Computed values

formula; symmetry; case; theory; remark; result; experimental value
Ag1 Au2 Pb1; Fm-3m, No. 225; -; r2SCAN+rVV10; -; E_form 0.0 eV atom⁻¹; -
Ge1 Ir1 Mn6; Fm-3m, No. 225; -; r2SCAN; the magnetic order is undecided; magnetic moment per atom 0.8 Bohr magnetons per atom; -
Ga1 O4 Ru1; P21/c, No. 14; -; r2SCAN; -; mean atomic volume 10 Å³ per atom; -
Cu2NiO4; C2/c; -; r2SCAN+U; -; magnetic moment per atom 0.0 Bohr magnetons per atom; -
Y2CrC2; Pnma; double counting: fixed, bands: pbesol, kelvin: 600; PBEsol+DMFT at 600 K with a fixed double counting, paramagnetic; -; "E_g (DMFT, paramagnetic) 0.0 eV; m*/m_DFT from DMFT 1.32; DMFT electronic specific heat coefficient per formula unit 10.9 mJ/(mol K²); largest long-lived local moment along one axis in paramagnetic DMFT 0.41 μB; largest equal-time local moment along one axis in DMFT 1.89 μB"; -
Co1 Ga1 Te5 Y1; P1, No. 1; -; r2SCAN+rVV10; -; magnetic moment per atom 0.0 Bohr magnetons per atom; -
B1 Ba1 O4 Y1; P-6m2, No. 187; -; r2SCAN; -; E_form -3.3 eV atom⁻¹; -
D03 FeCo3; -; -; r2SCAN; -; E_form -0.1 eV atom⁻¹; -
Bi1 Co1 Mn2 O6; Pbcm, No. 57; -; r2SCAN+U+rVV10; -; mean atomic volume 11 Å³ per atom; -
VSbO4Se; P1; -; r2SCAN+U+rVV10; -; mean atomic volume 14 Å³ per atom; -
Au1 F3 Zn1; Pmma, No. 51; -; r2SCAN; -; E_form -1.8 eV atom⁻¹; -
barium dimolybdate; P-1, No. 2; no spin; r2SCAN; -; calculated minimum direct band gap 2.89 eV; -
AuTaWTe4I; C2/m; no spin; r2SCAN+rVV10; -; mean atomic volume 28 Å³ per atom; -
Ge1 Mn1 Ti1; P-62m, No. 189; -; r2SCAN; -; "maximum local magnetic moment 3.38 μB; magnetic polarization J 0.66 T; abs(P(E_F)) 22 %; energy of the lowest non-ferromagnetic order relative to the ferromagnetic state 118 meV per magnetic atom"; -
Ba2 Cr1 Fe1 O5; P-3m1, No. 164; -; r2SCAN+U; -; "mass per unit volume 5.33 g/cm^3; formation energy ΔE_cp relative to the most competing phases 23 meV per atom"; -
Ba3 In2 P4; C2/c, No. 15; -; HSEsol; -; mean atomic volume 29 Å³ per atom; -
Al5 Co8 Hf5 Mo2; I4/mmm, No. 139; -; r2SCAN; -; mean atomic volume 14 Å³ per atom; -
In1 N5 Y4; R-3m, No. 166; -; r2SCAN+rVV10; -; "mass per unit volume 6.35 g/cm^3; formation energy ΔE_cp relative to the most competing phases 26 meV per atom; cohesive energy per atom 6.03 eV atom⁻¹"; -
orthorhombic dimanganese boride; -; -; r2SCAN; -; E_form -0.3 eV atom⁻¹; Mn2B (tetragonal, I4/mcm): formation enthalpy = -91.6 kJ/mol (298 K)
Mo2 N3 W1; C2/m, No. 12; -; r2SCAN; -; magnetic moment per atom 0.0 Bohr magnetons per atom; -
Au1 Cr1 Sn1 Te5; Pm, No. 6; -; r2SCAN+rVV10; -; "mass per unit volume 7.27 g/cm^3; formation energy ΔE_cp relative to the most competing phases 17 meV per atom; cohesive energy per atom 3.19 eV atom⁻¹; electronic density of states at the Fermi level N(E_F) 0.12 per eV per atom"; -
Cr1 O3 W1; R-3, No. 148; -; r2SCAN+U; -; "mass per unit volume 8.76 g/cm^3; formation energy ΔE_cp relative to the most competing phases 127 meV per atom"; -
In1 N2 Ti1; Pna21, No. 33; -; r2SCAN; -; E_form -0.7 eV atom⁻¹; -
magnesium metaborate; I-4, No. 82; -; AFQMC on cohesion (against r2SCAN); -; AFQMC correction to the cohesive energy -0.05 eV atom⁻¹; -